DFT results

The recoil ejection of RuO from the surface of initially clean Ru(0001) with 1.3 O atoms added per nm² (kick along the outward normal to the group RuO as a whole with ligands that it shared with its neighbours, which has 9 Ru-Ru and 2 O-Ru bonds to the surface and whose Ru lies 1.09 Å below the highest atom, 0.76 nm² cell at 0 K) was studied in r²SCAN molecular dynamics (remark: not checked against measurements), where its outward kinetic energy of escaped ruthenium (estimated, 10.3 eV recoil) equals 0.54 eV, its outward kinetic energy of escaped ruthenium (estimated, 11.77 eV recoil) equals 1.77 eV and its outward kinetic energy of escaped ruthenium (estimated, 14.23 eV recoil) equals 3.23 eV.